PBEsol+DMFT at 600 K with no U on the anions and a fixed double counting predicts that Fe11O12 (space group P-1, No. 2) (double counting: fixed, bands: pbesol, kelvin: 600, wavelength: 633) (remark: as a metal, which may be false) has a reflectivity at 633 nm (DMFT) of 25 %, a ∫σ_DMFT(ω)dω/∫σ_band(ω)dω for ħω below 0.5 eV of 11 %, a solar absorptivity of the planar metal surface from dynamical mean-field theory of 73 % and a DMFT luminous transmittance of a 10 nm thick metallic film of 60 %. DFT (r2SCAN) gives PdZrF6 (space group R-3, No. 148) a frequency of the highest optical mode at q = 0 neglecting LO–TO splitting of 618 cm-1, a ratio of strongest-line to total infrared intensity (I_max/I_tot) of 51 %, an IR intensity of the strongest mode of 1677 km/mol per formula unit, a total integrated infrared absorption intensity per unit volume of 26.64 km/mol per Å³ and a position of the strongest IR band of 468 cm-1. r2SCAN+U gives Mg4Co3Al2Sn3O16 (space group Cm, No. 8) a calculated smallest direct band-gap energy Eg,dir of 2.12 eV. r2SCAN+rVV10 gives ordered Bi2Se1.5S1.5 (space group R3m, No. 160) a volumetric mass density of 7.05 g/cm³, a ΔE vs. competing phases of 9 meV/atom and a cohesive energy of 3.19 eV per atom. DFT (r2SCAN) predicts that La2ReO5 (space group I4/m, No. 87) has a lattice thermal conductivity along the most conductive direction at 300 K (BTE, r2SCAN) of 6.25 W/(m K). DFT (r2SCAN) predicts that the (100) surface of As2S5 (space group P21/c) has a specific surface energy of 0.03 J m-2. DFT (r2SCAN) gives YPd12Bi3 (space group P4/mmm, No. 123) a shear modulus of 41 GPa and a Young's modulus (Y) of 113 GPa. r2SCAN+rVV10 predicts that chalcopyrite MgSnP2 has a mean atomic volume of 24.8 Å³ per atom. DFT (r2SCAN) gives Ga6Se7 (space group P21/m, No. 11) an enthalpy of formation of -0.51 eV per atom. hybrid DFT (HSE06) predicts that tetragonal double perovskite strontium zinc tungstate has a calculated band gap of 4.60 eV. ensemble Monte Carlo (on r2SCAN's valleys corrected by HSE06) predicts that ZnAl2GeN4 (space group Pmn21, No. 31) (bands: hse06, direction: fastest, kelvin: 300, field: 100, length: 50) has an average electron transit velocity for the first 50 nm traveled in a 100 kV/cm field of 1.80 10⁷ cm/s and a longitudinal electron mobility (∥ E, Monte Carlo) of 1000 cm² V⁻¹ s⁻¹. Eliashberg theory (on r2SCAN's linear response, with PBEsol's spin-orbit correction) predicts that TaMo4 (space group I4/mmm) has a Sommerfeld constant from r2SCAN with any spin-orbit coupling correction included of 5.34 mJ/(mol K²), a r2SCAN superconducting critical temperature from the anisotropic Eliashberg equations with any spin–orbit coupling (SOC) correction applied of 0.0 K, an EPC constant λ of 0.21, a superconducting critical temperature Tc from the isotropic Eliashberg equations of 0.0 K, a product λ⟨ω²⟩ of EPC constant and mean square phonon frequency in r2SCAN, with any SOC correction of 126 meV² and a r2SCAN logarithmically averaged phonon energy ħω_log, with the spin-orbit coupling correction if any of 22.2 meV. r2SCAN with independent particles and HSE06's gap gives CaBiTaO5 (space group P21) (gap: HSE06, wavelength: 589, thickness: 500) a spread of the absorption onset energy E_onset between polarisations of 0.13 eV, an absorption coefficient at 589 nm of 0.00 per μm, a photovoltaic efficiency limit for an absorber thickness of 500 nm of 0.0 %, a high-frequency dielectric constant ε∞ in the independent-particle approximation of 4.60 and an Abbe coefficient of 25.7. hybrid DFT (HSE06) gives BiGeTe3 (space group R-3, No. 148) a calculated band gap of 0.83 eV. DFT (r2SCAN) predicts that the (104) face of FeRh3Al4 (space group P4/mmm, No. 123) has a specific surface energy of 2.07 J m-2. DFT (r2SCAN) gives CaSnGeO5 (space group P-1, No. 2) a volumetric mass density of 5.06 g/cm³, a ΔE vs. competing phases of -17 meV/atom and a cohesive energy of 5.23 eV per atom. phonons alone in PBEsol, with the spins held in order, at 300 K predicts that fcc Fe23B6 has a phonon-limited electron MFP at 300 K of 2.6 nm and a ρph(300 K) of 104.87 μΩ-cm. MPB, on r2SCAN with the gap of HSE06 predicts that wurtzite-derived Zn3MoN4 has a lower wavelength bound of a waveguide's anomalous-dispersion regime of 661 nm. Ziman's formula (on r2SCAN's electron-phonon coupling, with PBEsol's spin-orbit correction) gives Ti2ReHg (space group Fm-3m, No. 225) (spin-orbit: if heavy) a relative increase in electron-phonon resistivity with temperature at 300 K in r²SCAN (spin-orbit correction included, if any) of 0.367 % per K. r2SCAN+U gives SrCoF6 (space group R-3m, No. 166) a calculated band gap of 2.06 eV. AMSET (on r2SCAN's bands) predicts that NbSe2Cl2 (space group P-1) has a μe in the photodiode of 13.7 cm² V⁻¹ s⁻¹ and a hole mobility in the photodiode of 7.1 cm² V⁻¹ s⁻¹. DD-RSH-CAM with spin-orbit coupling gives ZnBe3Te4 (space group I-42m) a calculated band gap of 2.68 eV. Boltzmann equation in r2SCAN gives MnPdO4 (space group P21/c, No. 14) a fractional contribution of intermode tunnelling to κph at T = 300 K from the phonon Boltzmann equation in r2SCAN of 0.84 % and a ⟨Γ/ω⟩ (phonon BTE, r2SCAN, 300 K) of 0.67 %. DFT (r2SCAN) gives Sr2CaPd (space group Pnma, No. 62) an enthalpy of formation of -0.37 eV per atom.